CeAm2TaO6 (P21/c) by r2SCAN+U → heat of formation -3.3 eV atom⁻¹
RaTa6O16 (Amm2) by r²SCAN → heat of formation -3.1 eV atom⁻¹